DFT results

formula	space group	system	theory	result
tetragonal Pb₂SnBr₆	I4/mmm	-	r²SCAN+rVV10	formation enthalpy -0.92 eV/atom
tetragonal ordered Mg₀.₅Zn₀.₅S	I4̄2d	-	r2SCAN	highest Γ-point phonon frequency without LO–TO splitting 356 1/cm; phonon frequency ω of the strongest Raman-active mode with 120 < ω < 400 cm⁻¹ 146 1/cm; differential Raman cross-section per unit volume of the most intense peak between 120 and 400 cm⁻¹ 18.6 10⁻⁹ per cm and steradian; Raman efficiency summed over all non-longitudinal modes between 120 and 400 cm⁻¹ 44.5 10⁻⁹ per cm and steradian; fraction of the full spectrum's integrated Raman intensity due to the strongest line from 120 to 400 cm⁻¹ 40 %
rhombohedral Li₃Co₂Ge₂	R3̄m	treated as non-magnetic	r2SCAN	mean atomic volume 12.5 Å³ per atom
YCd2AuSe4	P-3m1	-	r2SCAN	net magnetization 0.00 μB per atom